1. O₈Si₃Zn₂ (C2/m, monoclinic), neutral O vacancy (next to 1 Si), 39 atoms per supercell: HSE06 hybrid DFT maximum atomic displacement in the host lattice 0.462 Å